First-principles data

- Hf$_3$Fe$_2$Pd [No. 123]: DFT-r2SCAN real dielectric function ε$_1$(633 nm) 3.6, Im(ε) at 633 nm 16
- zirconium ditelluride [No. 186]: r2SCAN+rVV10 real dielectric function ε$_1$(633 nm) -0.52, Im(ε) at 633 nm 7.6